Calculated properties

binary-encounter-Bethe (BEB) theory on Hartree-Fock orbitals with an ωB97M-V threshold run on gaseous PtO3, name: platinum trioxide (remark: not checked against measurements; its ionization threshold is unsure) finished: total electron-impact ionization cross section at 12 eV = 0.0998 Å², total electron-impact ionization cross section at 15 eV = 0.465 Å²
r²SCAN ΔSCF on r²SCAN+rVV10 geometries run on clean Ir(111) surface, C atom (bonded to 3 H and Si; one of 3 alike) of intact adsorbed SiMe3(OH), adsorbed at a surface density of 0.98 × 10¹⁴ per cm² (remark: its lab check passed, but had no case like this) finished: core-level C 1s binding energy (from the Fermi level, calibrated to one measured line) = 283.74 eV
r²SCAN+rVV10//rev-vdW-DF2 run on Mn(SiCl3)(CO)5(cr), molecular crystal in the P21/c structure, primitive cell of 8 formula units (remark: the same calculation in rev-vdW-DF2 missed its lab check on differences between like compounds; melting and decomposition are ignored; a very soft mode may overstate the entropy and pressure) finished: log10 of the vapor pressure in Pa (25 °C) = 0.2
HSE06 ΔSCF on r²SCAN+rVV10 geometries run on ZnO(10-10) (wurtzite), fluorinated, 11.9 F per square nanometre, surface Zn atom (bonded to 2 F and 2 O, and to Br of the adsorbate; 2.6 Å below the adsorbate-free surface's top heavy atom) beside reacted HBr (split into Br (on Zn) and H (on O)), adsorbed at a surface density of 0.75 × 10¹⁴ per cm² (remark: its lab check passed, but had no case like this; the surface is metastable, as it has a lower form; other products may be lower) finished: core-level Zn 2p3/2 binding-energy shift (relative to the substrate's own line) = 0.64 eV
r²SCAN+rVV10 run on hydroxylated rutile SnO2(110), with 4.7 terminal OH and 4.7 bridging OH per nm², after replacing 0.8 OH per nm² by Br, 1.29 nm² cell (remark: from a provisional projection; sensitive to the slab's thickness) finished: mean Br-Sn ICOHP (added Br bonded to 1 Sn) = -4.28 eV, mean Br-Sn bond order ICOBI (added Br bonded to 1 Sn) = 0.63
DFT-r2SCAN run on amorphous In-Ga-Zn oxide (In:Ga:Zn = 3:1:1), In atom (bonded to 5 O; 3.71 Å from the defect) at an O vacancy with one H 3.9 Å away (charge -1; as H on metal; the missing O was bonded to 2 In and 1 Zn; the metals nearest to the vacant site are Ga at 1.1 Å, Zn at 1.8 Å, Zn at 2.0 Å, In at 3.3 Å and Zn at 3.4 Å) (remark: such values missed their lab check, which had only other elements; a learned potential made the glass; it may ionize in a larger cell; metals trap two of the electrons, and in HSE06 such forms are almost never as stable as charge +1) finished: quadrupole coupling C_Q of ¹¹⁵In = -338 MHz, field-gradient asymmetry η = 0.25
DD-PBE0 on HSE06 geometries run on monoclinic HfO2 (P21/c), C on O's site next to Sr on Hf's site, charge -1, spin 1/2, on the O site with 3 Hf at a mean 2.08 Å, about C1 symmetry, nucleus: Hf with 6 O at 2.02 to 2.29 Å and 1 C at 2.25 Å, 2.25 Å from the atom with the most spin finished: net spin on the atom (in its Voronoi cell) = 0.011 electrons
HSE06 on r²SCAN geometries run on a-Ga-Zn-O (cation ratio Ga:Zn = 1:5), O atom (bonded to 4 Zn; 2.90 Å from the defect) at interstitial H (charge -1; as a hydroxyl; nearest metals Ga at 2.4 Å, Zn at 2.4 Å, Zn at 2.8 Å, Zn at 3.0 Å and Zn at 3.1 Å) (remark: such values missed their lab check; a learned potential made the glass; metals trap two of the electrons, and in HSE06 such forms are almost never as stable as charge +1; includes a lasting rearrangement of the glass) finished: quadrupole coupling C_Q of ¹⁷O = 2.69 MHz